At the r2SCAN meta-GGA level, H interstitial in amorphous In-Zn-O (In:Zn = 1:2) (charge -1, H bonded to an O whose Zn neighbours lie at 1.90 and 2.05 Å, next O at 1.55 Å from the H) (remark: a learned potential made the glass; this method's wavenumbers just missed their lab check) shows a harmonic O-H stretch wavenumber of 2843 cm-1, a O-H bond length of 1.007 Å and a Bader charge of H of 0.61 e.

According to r2SCAN meta-GGA, H interstitial in amorphous In-Zn-O (In:Zn = 1:3) (+1 charge state, OH with O bonded to Zn×3 (1.98/2.05/2.21 Å), d(H···O) = 2.31 Å to the next O) (remark: a learned potential made the glass; this method's wavenumbers just missed their lab check) has a harmonic O-H stretch wavenumber of 3690 cm-1, a O-H bond length of 0.969 Å and a Bader charge of H of 0.57 e.

According to r2SCAN meta-GGA, amorphous indium gallium zinc oxide (In:Ga:Zn = 5:1:3 in atomic ratio) with interstitial hydrogen (defect charge -1, OH group bound through O to two Zn (1.99, 2.26 Å) and one In (2.23 Å), next-nearest O at 1.82 Å from H) (remark: a learned potential made the glass; this method's wavenumbers just missed their lab check) has a harmonic O-H stretch wavenumber of 3303 cm-1, a O-H bond length of 0.986 Å and a Bader charge of H of 0.61 e.

According to r2SCAN meta-GGA, H interstitial in amorphous In-Zn-O (In:Zn = 5:1) (-1 charge state, OH with O bonded to In×3 (2.19/2.22/2.44 Å), d(H···O) = 1.82 Å to the next O) (remark: a learned potential made the glass; this method's wavenumbers just missed their lab check) has a harmonic O-H stretch wavenumber of 3384 cm-1, a O-H bond length of 0.984 Å and a Bader charge of H of 0.59 e.

At the r2SCAN meta-GGA level, interstitial H in amorphous In-Zn oxide (In:Zn = 1:5) (charge +1, as a hydroxyl whose O is bonded to Zn at 1.97 Å, Zn at 2.01 Å, Zn at 2.06 Å, with the next O 1.57 Å from H) (remark: a learned potential made the glass; this method's wavenumbers just missed their lab check) shows a harmonic O-H stretch wavenumber of 2872 cm-1, a O-H bond length of 1.006 Å and a Bader charge of H of 0.61 e.

At the r2SCAN meta-GGA level, H interstitial in amorphous Ga-Zn-O (Ga:Zn = 2:1) (charge state -1, H forms a hydroxyl on an O with one Ga (1.90 Å) and two Zn neighbours (1.99, 2.19 Å), nearest other O 1.63 Å from H) (remark: a learned potential made the glass; this method's wavenumbers just missed their lab check) shows a harmonic O-H stretch wavenumber of 2936 cm-1, a O-H bond length of 1.005 Å and a Bader charge of H of 0.64 e.

At the r2SCAN meta-GGA level, H interstitial in amorphous Ga2O3 (charge +1, H bonded to an O whose Ga neighbours lie at 1.88 and 1.99 Å, next O at 1.92 Å from the H) (remark: a learned potential made the glass; this method's wavenumbers just missed their lab check) shows a harmonic O-H stretch wavenumber of 3393 cm-1, a O-H bond length of 0.983 Å and a Bader charge of H of 0.62 e.

According to r2SCAN meta-GGA, H_i in a-InGaZnO4 (quench rate 3 K/ps) (q = -1, hydroxyl, r(O–Ga) = 1.95 Å, r(O–In) = 2.14 Å, r(H···O) = 1.66 Å for the next-nearest O) (remark: a learned potential made the glass; this method's wavenumbers just missed their lab check) has a harmonic O-H stretch wavenumber of 3294 cm-1, a O-H bond length of 0.983 Å and a Bader charge of H of 0.61 e.

According to r2SCAN meta-GGA, amorphous indium gallium zinc oxide (In:Ga:Zn = 5:1:6 in atomic ratio) with interstitial hydrogen (q = -1, hydroxyl, r(O–Zn) = 1.90 Å, r(O–In) = 2.34 Å, r(H···O) = 1.92 Å for the next-nearest O) (remark: a learned potential made the glass; this method's wavenumbers just missed their lab check) has a harmonic O-H stretch wavenumber of 3574 cm-1, a O-H bond length of 0.971 Å and a Bader charge of H of 0.55 e.

At the r2SCAN meta-GGA level, amorphous indium gallium zinc oxide (In:Ga:Zn = 2:1:2 in atomic ratio) with interstitial hydrogen (charge state -1, H forms a hydroxyl on an O with one Ga (1.96 Å) and two In neighbours (2.25, 2.43 Å), nearest other O 1.72 Å from H) (remark: a learned potential made the glass; this method's wavenumbers just missed their lab check) shows a harmonic O-H stretch wavenumber of 3181 cm-1, a O-H bond length of 0.991 Å and a Bader charge of H of 0.60 e.

At the r2SCAN meta-GGA level, H interstitial in amorphous Ga-Zn-O (Ga:Zn = 5:1) (charge -1, H bonded to an O whose Ga neighbours lie at 1.89 and 2.10 Å, next O at 2.25 Å from the H) (remark: a learned potential made the glass; this method's wavenumbers just missed their lab check) shows a harmonic O-H stretch wavenumber of 3727 cm-1, a O-H bond length of 0.967 Å and a Bader charge of H of 0.59 e.

At the r2SCAN meta-GGA level, amorphous indium gallium zinc oxide (In:Ga:Zn = 1:1:4 in atomic ratio) with interstitial hydrogen (q = +1, hydroxyl, r(O–Ga) = 1.90 Å, r(O–Zn) = 2.04 Å, r(H···O) = 1.89 Å for the next-nearest O) (remark: a learned potential made the glass; this method's wavenumbers just missed their lab check) shows a harmonic O-H stretch wavenumber of 3441 cm-1, a O-H bond length of 0.981 Å and a Bader charge of H of 0.61 e.

At the r2SCAN meta-GGA level, H interstitial in amorphous In-Zn-O (In:Zn = 2:1) (charge state +1, H forms a hydroxyl on an O with one Zn (2.02 Å) and two In neighbours (2.25, 2.55 Å), nearest other O 2.0 Å from H) (remark: a learned potential made the glass; this method's wavenumbers just missed their lab check) shows a harmonic O-H stretch wavenumber of 3505 cm-1, a O-H bond length of 0.978 Å and a Bader charge of H of 0.59 e.

According to r2SCAN meta-GGA, amorphous indium gallium zinc oxide (In:Ga:Zn = 1:3:2 in atomic ratio) with interstitial hydrogen (q = -1, hydroxyl, r(O–Zn) = 2.01 Å, r(O–Ga) = 2.03 Å, r(H···O) = 1.89 Å for the next-nearest O) (remark: a learned potential made the glass; this method's wavenumbers just missed their lab check) has a harmonic O-H stretch wavenumber of 3369 cm-1, a O-H bond length of 0.984 Å and a Bader charge of H of 0.61 e.

At the r2SCAN meta-GGA level, amorphous indium gallium zinc oxide (In:Ga:Zn = 3:1:1 in atomic ratio) with interstitial hydrogen (+1 charge state, OH with O bonded to In×3 (2.21/2.23/2.29 Å), d(H···O) = 2.32 Å to the next O) (remark: a learned potential made the glass; this method's wavenumbers just missed their lab check) shows a harmonic O-H stretch wavenumber of 3638 cm-1, a O-H bond length of 0.972 Å and a Bader charge of H of 0.58 e.

At the r2SCAN meta-GGA level, H interstitial in amorphous In-Ga-O (In:Ga = 2:1) (+1 charge state, OH with O bonded to In×3 (2.19/2.34/2.49 Å), d(H···O) = 1.89 Å to the next O) (remark: a learned potential made the glass; this method's wavenumbers just missed their lab check) shows a harmonic O-H stretch wavenumber of 3467 cm-1, a O-H bond length of 0.979 Å and a Bader charge of H of 0.58 e.

According to r2SCAN meta-GGA, interstitial H in amorphous In-Zn oxide (In:Zn = 1:1) (charge +1, as a hydroxyl whose O is bonded to Zn at 1.96 Å, Zn at 2.03 Å, Zn at 2.07 Å, with the next O 1.5 Å from H) (remark: a learned potential made the glass; this method's wavenumbers just missed their lab check) has a harmonic O-H stretch wavenumber of 2665 cm-1, a O-H bond length of 1.017 Å and a Bader charge of H of 0.62 e.

According to r2SCAN meta-GGA, interstitial H in amorphous In-Ga-Zn oxide (In:Ga:Zn = 1:2:1) (charge -1, as a hydroxyl whose O is bonded to Ga at 1.88 Å, Ga at 1.98 Å, with the next O 1.94 Å from H) (remark: a learned potential made the glass; this method's wavenumbers just missed their lab check) has a harmonic O-H stretch wavenumber of 3662 cm-1, a O-H bond length of 0.969 Å and a Bader charge of H of 0.59 e.

According to r2SCAN meta-GGA, H interstitial in amorphous Ga-Zn-O (Ga:Zn = 1:5) (-1 charge state, OH with O bonded to Zn×3 (2.00/2.01/2.04 Å), d(H···O) = 2.38 Å to the next O) (remark: a learned potential made the glass; this method's wavenumbers just missed their lab check) has a harmonic O-H stretch wavenumber of 3515 cm-1, a O-H bond length of 0.975 Å and a Bader charge of H of 0.55 e.

At the r2SCAN meta-GGA level, H interstitial in amorphous Sn-Zn-O (Sn:Zn = 1:2) (q = -1, hydroxyl, r(O–Zn) = 1.99 Å, r(O–Sn) = 2.15 Å, r(H···O) = 1.69 Å for the next-nearest O) (remark: a learned potential made the glass; this method's wavenumbers just missed their lab check) shows a harmonic O-H stretch wavenumber of 3421 cm-1, a O-H bond length of 0.978 Å and a Bader charge of H of 0.61 e.

At the r2SCAN meta-GGA level, amorphous indium gallium zinc oxide (In:Ga:Zn = 2:1:1 in atomic ratio) with interstitial hydrogen (charge state +1, H forms a hydroxyl on an O with one Ga (1.98 Å) and two In neighbours (2.32, 2.34 Å), nearest other O 1.89 Å from H) (remark: a learned potential made the glass; this method's wavenumbers just missed their lab check) shows a harmonic O-H stretch wavenumber of 3357 cm-1, a O-H bond length of 0.986 Å and a Bader charge of H of 0.62 e.

According to r2SCAN meta-GGA, interstitial H in amorphous In-Ga oxide (In:Ga = 1:5) (charge +1, as a hydroxyl whose O is bonded to Ga at 1.91 Å, Ga at 1.97 Å, with the next O 1.73 Å from H) (remark: a learned potential made the glass; this method's wavenumbers just missed their lab check) has a harmonic O-H stretch wavenumber of 3075 cm-1, a O-H bond length of 0.999 Å and a Bader charge of H of 0.62 e.

At the r2SCAN meta-GGA level, interstitial H in amorphous In-Ga-Sn-Zn oxide (In:Ga:Sn:Zn = 2:1:1:2) (q = -1, hydroxyl, r(O–Zn) = 1.99 Å, r(O–In) = 2.09 Å, r(H···O) = 1.68 Å for the next-nearest O) (remark: a learned potential made the glass; this method's wavenumbers just missed their lab check) shows a harmonic O-H stretch wavenumber of 3112 cm-1, a O-H bond length of 0.993 Å and a Bader charge of H of 0.61 e.

According to r2SCAN meta-GGA, H interstitial in amorphous In-Ga-O (In:Ga = 1:2) (charge state -1, H forms a hydroxyl on an O with one Ga (2.02 Å) and two In neighbours (2.26, 2.35 Å), nearest other O 1.71 Å from H) (remark: a learned potential made the glass; this method's wavenumbers just missed their lab check) has a harmonic O-H stretch wavenumber of 3146 cm-1, a O-H bond length of 0.994 Å and a Bader charge of H of 0.62 e.